| compound | space group | functional | remark | top optical phonon [cm⁻¹] |
|---|---|---|---|---|
| cubic C1 Ge7 | P-43m | PBE | without LO-TO splitting | 478 |